DFT results

[harmonic transition-state theory on optB88-vdW//rev-vdW-DF2] the reaction Al(CH3CH(CH2)CH3)(Cp)* → Al(CH3CH(CH2)CH3)* + (Cp)* on Al/Cu-terminated θ-CuAl2(101) (remark: the same calculation in rev-vdW-DF2 missed its lab check on barriers): log10 of the forward rate coefficient in s⁻¹ at 200 °C = 9.7, log10 of the forward rate coefficient in s⁻¹ at 300 °C = 10.2, log10 of the forward rate coefficient in s⁻¹ at 400 °C = 10.6, log10 kb (s⁻¹ per site, unit coverages) at 300 °C = 9.9
[harmonic transition-state theory on RPBE//rev-vdW-DF2] the reaction Ir(CH2CHCH2)(CO)3* → Ir(CH2CHCH2)(CO)2* + CO* on Ir(111) precovered with 5.6 NH per nm², 1.61 nm² cell (remark: a bond is so stretched that an adsorbate may be little more than its pieces; a ligand is bound by another atom than usual; the layer rearranges into a higher form than its reference, and a lower one may exist; an adsorbed state may be short-lived; the layer has a lower arrangement that the search missed; the search may have missed a lower arrangement of the layer; may be too fast, as any rise to the separated fragments isn't counted): log10 of the forward rate coefficient in s⁻¹ at 200 °C = 12.3, log10 of the forward rate coefficient in s⁻¹ at 300 °C = 12.3, log10 of the forward rate coefficient in s⁻¹ at 400 °C = 12.4
[harmonic transition-state theory on RPBE//rev-vdW-DF2] reaction Ni(iPr-dad)2* → Ni(iPr-dad)* + iPr-dad* on Ni(111), iPr-dad: 1,4-diisopropyl-1,4-diazabutadiene (remark: the barrier may be far too high, as the path may not begin at the reactant's lowest pose; DFT didn't follow the whole path; the reactant is unbound in this method, so this means little): log10 of the forward rate coefficient in s⁻¹ at 200 °C = 2.1, log10 of the forward rate coefficient in s⁻¹ at 300 °C = 4.3, log10 of the forward rate coefficient in s⁻¹ at 400 °C = 5.9
[harmonic transition-state theory on rev-vdW-DF2] Ta(HF)(NH)(ads) → Ta(NH)(ads) + HF(ads) on ε-TaN(10-11) (N termination) (remark: this method missed its lab check on barriers; freeing the products takes more than this barrier; a reactant or product has no intact minimum; further bonds break past the saddle): log10 of the forward rate coefficient in s⁻¹ at 200 °C = 11.4, log10 of the forward rate coefficient in s⁻¹ at 300 °C = 11.6, log10 of the forward rate coefficient in s⁻¹ at 400 °C = 11.8
[harmonic transition-state theory on optB88-vdW//rev-vdW-DF2] reaction Ni(CH2CHCH2)(Cp)* → Ni(CH2CHCH)(Cp)* + H* on Ni/Si-terminated NiSi(111) precovered with 4.3 I per nm², supercell area of 1.16 nm² (remark: the same calculation in rev-vdW-DF2 missed its lab check on clean surfaces' barriers; the layer rearranges into a higher form than its reference, and a lower one may exist; may be too fast, as any rise to the separated fragments isn't counted): log10 of the forward rate coefficient in s⁻¹ at 200 °C = 3.9, log10 of the forward rate coefficient in s⁻¹ at 300 °C = 5.6, log10 of the forward rate coefficient in s⁻¹ at 400 °C = 6.9
[harmonic transition-state theory on optB88-vdW//rev-vdW-DF2] reaction Al(CH3)3* → Al(CH3)2* + CH3* on Rh(211) precovered with 1.7 acac per nm², 1.78 nm² cell, acac: acetylacetonate (remark: the same calculation in rev-vdW-DF2 missed its lab check on clean surfaces' barriers; an adsorbed state may be short-lived; it may split as it lands; only an estimate, as no saddle converged; may be too fast, as any rise to the separated fragments isn't counted): log10 of the forward rate coefficient in s⁻¹ at 200 °C = 10.1, log10 of the forward rate coefficient in s⁻¹ at 300 °C = 10.6, log10 of the forward rate coefficient in s⁻¹ at 400 °C = 11.0
[harmonic transition-state theory on optB88-vdW//rev-vdW-DF2] the reaction CH3CH(CH2)CH3* → CH3C(CH2)CH3* + H* on Al-terminated D023-ZrAl3(110) (remark: the same calculation in rev-vdW-DF2 missed its lab check on barriers): log10 of the forward rate coefficient in s⁻¹ at 200 °C = 3.6, log10 of the forward rate coefficient in s⁻¹ at 300 °C = 5.2, log10 of the forward rate coefficient in s⁻¹ at 400 °C = 6.3, log10 kb (s⁻¹ per site, unit coverages) at 300 °C = 5.8
[harmonic transition-state theory on r2SCAN+rVV10//rev-vdW-DF2] reaction (Cp)* → CHCHCHCHCH* on Al/Ru-terminated RuAl(110) (remark: the same calculation in rev-vdW-DF2 missed its lab check on barriers; the slab's lower magnetic state isn't used): log10 of the forward rate coefficient in s⁻¹ at 200 °C = 4.7, log10 of the forward rate coefficient in s⁻¹ at 300 °C = 6.1, log10 of the forward rate coefficient in s⁻¹ at 400 °C = 7.1, log10 kb(300 °C) in s⁻¹, backward reaction = 6.5
[harmonic transition-state theory on r2SCAN+rVV10//rev-vdW-DF2] reaction MoO2(acac)2* → MoO(acac)2* + O* on Mo(321) precovered with 5.4 CH3 per nm², 1.67 nm² cell, acac: acetylacetonate (remark: the same calculation in rev-vdW-DF2 missed its lab check on clean surfaces' barriers; the layer rearranges into a higher form than its reference, and a lower one may exist; the barrier may be far too high, as the path may not begin at the reactant's lowest pose; the search may have missed a lower arrangement of the layer; may be too fast, as any rise to the separated fragments isn't counted): log10 of the forward rate coefficient in s⁻¹ at 200 °C = -4.8, log10 of the forward rate coefficient in s⁻¹ at 300 °C = -1.6, log10 of the forward rate coefficient in s⁻¹ at 400 °C = 0.7
[harmonic transition-state theory on optB88-vdW//rev-vdW-DF2] *RuF5 → *RuF4 + *F on CO*-precovered Ru(0001), 7.9 CO* nm⁻², supercell area of 1.02 nm² (remark: the same calculation in rev-vdW-DF2 missed its lab check on clean surfaces' barriers; may be too fast, as any rise to the separated fragments isn't counted): log10 of the forward rate coefficient in s⁻¹ at 200 °C = 11.9, log10 of the forward rate coefficient in s⁻¹ at 300 °C = 12.2, log10 of the forward rate coefficient in s⁻¹ at 400 °C = 12.4, log₁₀ of the reaction probability per gas-surface collision at 300 °C, without blocking by the layer = 0.0
[harmonic transition-state theory on rev-vdW-DF2] reaction Ni(iPr-dad)* → Ni* + iPr-dad* on Al-terminated Ni2Al3(10-11), iPr-dad: 1,4-diisopropyl-1,4-diazabutadiene (remark: this method missed its lab check on barriers; the barrier may be far too high, as the top wasn't joined to the reactant; no saddle, as the path falls straight to the products): log10 of the forward rate coefficient in s⁻¹ at 200 °C = 7.6, log10 of the forward rate coefficient in s⁻¹ at 300 °C = 8.6, log10 of the forward rate coefficient in s⁻¹ at 400 °C = 9.2
[harmonic transition-state theory on rev-vdW-DF2] the reaction SiHBr3* → SiHBr2* + Br* on Si-terminated Mo5Si3(110) (remark: this method missed its lab check on barriers): log10 of the forward rate coefficient in s⁻¹ at 200 °C = 8.8, log10 of the forward rate coefficient in s⁻¹ at 300 °C = 9.5, log10 of the forward rate coefficient in s⁻¹ at 400 °C = 9.9, log10 kb (s⁻¹ per site, unit coverages) at 300 °C = -9.4, log₁₀ of the surface reaction probability per collision from the gas phase at 300 °C = -2.8